PBEsol ΔSCF on r2SCAN+rVV10 geometries run on HfO2(001) (monoclinic, hydroxylated, bridging OH at 7.6 nm⁻²), C atom (in C12H29N3Ta; bonded to 2 H, N and C; one of 4 alike) of the adsorbed product of the step O-H* + Ta(NtBu)(NEt2)3 → O-Ta(NtBu)(NEt2)2* + HNEt2, adsorption density 0.95 nm⁻² (remark: not checked against measurements; the product may have lower forms) finished: core-level C 1s binding-energy shift (relative to C bonded to 2 H, N and C in gaseous Ta(NtBu)(NEt2)3, a mean over 6 such atoms) = -0.50 eV